DFT (r2SCAN) predicts that Ru occupying the Al sublattice at the Σ9 (221)[1-10] symmetric tilt boundary of CsCl-structured NiAl (areal solute density 1.35 atoms/nm²) (remark: not checked against measurements; a lower structure may exist) has a segregation energy from the same sort of site in bulk NiAl (negative if bound) (most stable site) of -0.97 eV.